r2SCAN+rVV10 gives Au at the Ca position in K2NiF4-type calcium orthosilicate (No. 139) (sublattice concentration 1/10) a net spin moment of the cell of 1 μB and a largest spin moment on one atom of 0.428 μB.
r2SCAN+SOC predicts that Pb at the Sb position in orthorhombic Ag5 S4 Sb1 (No. 36) (sublattice concentration 1/4) (remark: doubtful: it includes the strain energy of another functional's geometry) has a substitution energy of 0.19 eV.
BLYP predicts that monoclinic Al8 Mo3 (No. 12) (remark: doubtful: the average over energy may be far from the value at the Fermi level itself, and can even change the other way) has a density of states within about 0.4 eV of the Fermi level of 0.187 states/eV per atom.
GFN1-xTB (tight binding) predicts that orthorhombic Al5 N1 P4 (No. 44) has a shear modulus (Hill average) of 37.59 GPa, a Young's modulus (Hill average) of 95.98 GPa, a highest zone-centre vibration of the computed cell of 471.1 cm⁻¹, a Poisson's ratio (Hill average) of 0.277, a Vickers hardness (empirical estimate) of 5.676 GPa and a longitudinal speed of sound in a polycrystal of 7.247 km/s.
HSE predicts that the (110) facet of tetragonal Ag1 Al2 Mn1 (No. 123) (3.9 Å thin film) (remark: doubtful: it includes the strain energy of another functional's geometry) has a surface energy of 1.13 J/m2.
r2SCAN+SOC gives the (100) facet of monoclinic Al1 Cu4 Ti2 W1 (No. 11) (11.6 Å thin film) (remark: doubtful: it includes the strain energy of another functional's geometry) a surface energy of 2.28 J/m2.
MS2 predicts that tetragonal Al5 Ca2 Ga2 (No. 123) has a density of states within about 0.4 eV of the Fermi level of 0.323 states/eV per atom.
optB88-vdW gives a neutral vacant Nb site in rhombohedral N2 Nb3 (No. 167) (supercell of 40 atoms, under niobium-rich conditions) (remark: doubtful: it includes the strain energy of another functional's geometry) a formation energy of 2.00 eV.